DFT results

crystal  system  theory  remark  mean energy over all O sites, relative to the most stable form found (charge +1) [eV]  standard deviation of the energy over all O sites (charge +1) [eV]
interstitial H in non-crystalline In-Hf oxide of metal ratio In:Hf = 5:1  model 2 (155 atoms/cell)  r²SCAN  a learned potential made the glass; not checked against measurements  0.70  0.36